Simulation summary

Q: What does PET-OMAD-S (machine-learned potential) give for tetragonal ordered W0.8Mo0.2 (space group I4/m, no. 87)?
A: The formation energy is 0.00 eV/atom.